DFT results

Calculations on Au migration by the interstitial mechanism in rutile SnO2 (P42/mnm) (path: the lowest for long-range travel along one line, charge +1) with r²SCAN (remark: not checked against measurements) yield a lowest principal value of the elastic dipole difference, saddle point minus orientation-averaged ground state (positive = expansive) of -4.2 eV, a second-largest eigenvalue of the migration dipole tensor P_sad − ⟨P_gs⟩, ground state averaged over its orientations, positive sign for dilation of -4.2 eV and a largest principal value of the saddle-point elastic dipole tensor relative to the orientationally averaged ground-state dipole tensor (positive for lattice expansion) of -0.9 eV.